{"compound": "diamond cubic Si", "system": "manganese interstitial next to a substitutional boron dopant (Mn(i)–B(Si)), charge +1, spin 5/2, about C3v symmetry, nucleus: Si with 4 Si at 2.35 to 2.36 Å, 4.64 Å from the atom with the most spin, mean of 3 alike", "method": "DD-PBE0 on HSE06 geometries", "local spin population from Voronoi analysis [electrons]": 0.011}